formula; symmetry; theory; density of electronic states g(E) within roughly 0.4 eV on either side of the Fermi level [states/eV per atom]
Nb4Co3Rh intermetallic; Fmm2; DFT (r2SCAN); 0.997